| compound | symmetry | system | functional | remark | result | measured |
|---|---|---|---|---|---|---|
| calcium metavanadate | C2/m | - | PBE | - | average volume per atom 16 Å³/atom | - |
| zinc-blende aluminum arsenide (110) surface | - | 10.1 Å slab | PBEsol | - | E_vac − E_VBM 5.4 eV | AlAs (F-43m): ionisation energy = 6 eV |
| intermetallic YAgPb | P-62m | - | r2SCAN | doubtful: the average over energy may be far from the value at the Fermi level itself, and can even change the other way | D(E) averaged from about 0.4 eV below to about 0.4 eV above EF 0.190 states/eV per atom | - |
| HfSnSSe3 | P3m1 | neutral hafnium monovacancy, supercell size: 24 atoms | r2SCAN+D3(BJ) | doubtful: the moment doesn't fit the electron count, so bands are partly filled on this k-mesh | M_tot per cell 0.555 μ_B; maximum atom-resolved spin moment 0.124 μ_B | - |